Simulation summary

[optB88-vdW//rev-vdW-DF2] the reaction cyclo[CCHCHCHCHCH]* + O* → cyclo[CCCHCHCHCH]* + OH* on Rh(100) (remark: not checked against measurements): reaction energy with each species adsorbed separately = -0.14 eV
[r²SCAN+rVV10//rev-vdW-DF2] step in which adsorbed CF3C(O)2CHC(CF3)O and adsorbed O react to give adsorbed CF3C(O)2CC(CF3)O and adsorbed OH on Ir(100) (remark: not checked against measurements): reaction energy with each species adsorbed separately = -0.36 eV
[rev-vdW-DF2] the reaction CuCl* → Cu* + Cl* on Al/Cu-terminated θ-CuAl2(101) (remark: this method puts whole depositions too far uphill): reaction energy with each species adsorbed separately = -0.16 eV